According to rev-vdW-DF2, Ti(CH3)(NH2)Cl3* + H* -> Ti(NH2)Cl3* + CH4* on N/Ti-terminated TiN (100) has a Ti–C distance in the transition state, breaking bond of 2.52 Å, a C–H distance in the transition state, forming bond of 1.50 Å, a ν_imag of the transition state (magnitude, slab frozen) of 1387 cm⁻¹, a transition-state net Bader charge of the adsorbate of -0.74 e and an E_ZPE(TS) − E_ZPE(IS) of 0.02 eV.

According to rev-vdW-DF2, the reaction Ti(CH3C(CH2)CH3)(N(CH3)2)2Cl* → Ti(N(CH3)2)2Cl* + CH3C(CH2)CH3* on Al-terminated Al3Ti(110) has a Ti–C distance in the transition state, breaking bond of 4.08 Å, a ν_imag of the transition state (magnitude, slab frozen) of 67 cm⁻¹, a transition-state net Bader charge of the adsorbate of -2.17 e and an E_ZPE(TS) − E_ZPE(IS) of -0.05 eV.

At the rev-vdW-DF2 level, the reaction TiCpCl2* → TiCl2* + (Cp)* on Si-terminated C54-TiSi2(111) (remark: the saddle is mainly another motion than the bond's breaking) shows a Ti–C distance in the transition state, breaking bond of 2.19 Å, a ν_imag of the transition state (magnitude, slab frozen) of 49 cm⁻¹, a transition-state net Bader charge of the adsorbate of -0.04 e and an E_ZPE(TS) − E_ZPE(IS) of -0.07 eV.

According to rev-vdW-DF2, the reaction Ti(cyclo[CCHCHCHCHCH])* → Ti* + cyclo[CCHCHCHCHCH]* on Si-terminated TiSi(210) (axes b < c < a) has a Ti–C distance in the transition state, breaking bond of 3.07 Å, a ν_imag of the transition state (magnitude, slab frozen) of 56 cm⁻¹, a transition-state net Bader charge of the adsorbate of -0.25 e and an E_ZPE(TS) − E_ZPE(IS) of 0.01 eV.

At the rev-vdW-DF2 level, the reaction Ti(C2H5)(CH3)Cl2* → Ti(CH3)Cl2* + C2H5* on Al-terminated γ-TiAl(110) shows a Ti–C distance in the transition state, breaking bond of 3.77 Å, a ν_imag of the transition state (magnitude, slab frozen) of 59 cm⁻¹, a transition-state net Bader charge of the adsorbate of -1.92 e and an E_ZPE(TS) − E_ZPE(IS) of -0.07 eV.